Simulation summary

elementary step CH3CH2OH* ⟶ CH2CH2OH* + H* on a Ru(0001) surface precovered with hexafluoroacetylacetonate at 1.3 nm⁻², 1.59 nm² cell, hfac: hexafluoroacetylacetonate
functional: optB88-vdW//rev-vdW-DF2
remark: the same calculation in rev-vdW-DF2 missed its lab check on clean surfaces' barriers; the clean surface's cell may differ in width
change in transition-state energy from the clean surface, with both energies relative to the gas: -0.41 eV

H abstraction from CH3CH2I* forming CH3CHI* and H* on Ir(111) functionalized with 3.1 acac per nm², 1.61 nm² cell, acac: acetylacetonate
functional: r2SCAN+rVV10//rev-vdW-DF2
remark: the same calculation in rev-vdW-DF2 missed its lab check on clean surfaces' barriers; the layer has a lower arrangement that the search missed; the layer rearranges into a higher form than its reference, and a lower one may exist; the search may have missed a lower arrangement of the layer; it binds differently on the clean surface; the clean surface's cell may differ in width
change in transition-state energy from the clean surface, with both energies relative to the gas: 2.06 eV